DFT results

ωB97M-V//ωB97X-D3(BJ) gives gaseous GeHEt3 (name: triethylgermane) a C 2p share of the orbital emptied by vertical ionization of 64 %, a Ge 4p share of the orbital emptied by vertical ionization of 19 %, a H 1s share of the orbital emptied by vertical ionization of 13 % and a root-mean-square radius of the orbital emptied by vertical ionization of 2.2 Å.